formula  symmetry  case  method  result
Ti3Ta2Nb3C4  P3m1  Cl substituting for C (site 1 of 4), 8.33% Cl  PBEsol  length of lattice vector a 3.094 angstrom; c-axis length 19.65 angstrom; average of the 6 shortest interatomic distances from the doping site 2.330 angstrom; relative variation of the volume per atom 1.935 %
PtNiSi2  Pmn21  -  PBEsol  length of lattice vector a 3.486 angstrom; b 5.345 angstrom; c-axis length 5.773 angstrom; mass per unit volume 9.569 g/cc; mean distance to the closest neighbouring atom 2.345 angstrom; shortest interatomic distance d_min 2.342 angstrom
α-Si3N4  P31c  point defect Al_Si (site 2 of 2), 1 out of 12  PBEsol  length of lattice vector a 7.855 angstrom; c-axis length 5.627 angstrom; average of the 4 shortest interatomic distances from the doping site 1.836 angstrom; relative variation of the volume per atom 1.700 %
defect chalcopyrite CdGa2Se4  I-4  point defect Bi_Cd, 1 out of 5  PBE  length of lattice vector a 6.026 angstrom; c-axis length 10.73 angstrom; average of the 4 shortest interatomic distances from the doping site 2.885 angstrom; relative variation of the volume per atom 3.062 %
ordered YSc0.5Al0.5N2  R-3m  point defect O_N (next to 3 Al and 3 Y), 1 out of 16  PBE  length of lattice vector a 3.275 angstrom; c-axis length 31.85 angstrom; average of the 6 shortest interatomic distances from the doping site 2.356 angstrom; relative variation of the volume per atom -0.216 %
GaAlO3  R-3  N substituting for O, 16.7% N  PBEsol  length of lattice vector a 4.945 angstrom; c-axis length 13.31 angstrom; average of the 4 shortest interatomic distances from the doping site 2.004 angstrom; relative variation of the volume per atom 2.299 %
In4Se3S  Cm  -  r2SCAN+D3(BJ)  length of lattice vector a 34.20 angstrom; b 3.986 angstrom; c-axis length 6.899 angstrom; mass per unit volume 5.250 g/cc; mean distance to the closest neighbouring atom 2.600 angstrom; angle β between the conventional lattice vectors a and c 101.6 deg
diamond-cubic Ge  Fd-3m  B substituting for Ge, 1 in 54  PBE  length of lattice vector a 5.717 angstrom; average of the 4 shortest interatomic distances from the doping site 2.178 angstrom; relative variation of the volume per atom -2.412 %
LiH  I4/mmm  point defect Mn_Li, biaxial ε∥ = -1% on (001), doping level 1/27  PBEsol  length of lattice vector a 2.781 angstrom; c-axis length 3.957 angstrom; average of the 6 shortest interatomic distances from the doping site 1.720 angstrom; relative variation of the volume per atom -0.637 %
GeSi4C  P3m1  -  r²SCAN  length of lattice vector a 3.627 angstrom; c-axis length 9.064 angstrom
SrEuMg4Sb4  P2/m  -  PBEsol  length of lattice vector a 7.630 angstrom; b 4.694 angstrom; c-axis length 8.099 angstrom; angle β between the conventional lattice vectors a and c 90.07 deg
ordered PbS0.5Se0.5  R-3m  point defect Bi_Pb, 1 out of 14  PBEsol  length of lattice vector a 4.231 angstrom; c-axis length 20.87 angstrom; average of the 6 shortest interatomic distances from the doping site 2.911 angstrom; relative variation of the volume per atom -0.225 %